Calculated properties

compound, space group, theory, magnetic moment per atom [μB/atom]
tetragonal Pt2MgSc2, "P4/mbm, no. 127", r2SCAN meta-GGA, 0.00
monoclinic Ag4P2O7, "C2, no. 5", r2SCAN meta-GGA, 0.00
monoclinic CoCuF6, "P2/c, no. 13", r2SCAN+U, 0.00
orthorhombic W2O3Cl4, "Pnnm, no. 58", r2SCAN+rVV10, 0.00
monoclinic Mn2K3As2F13, "C2/m, no. 12", r2SCAN+U, 0.00
rhombohedral Hf7B4N5, "R-3m, no. 166", DFT (PBE), 0.00
monoclinic Na2GeSe3, "P21/c, no. 14", r2SCAN+rVV10, 0.00
tetragonal Rh2CsAs2, "I4/mmm, no. 139", r2SCAN meta-GGA, 0.00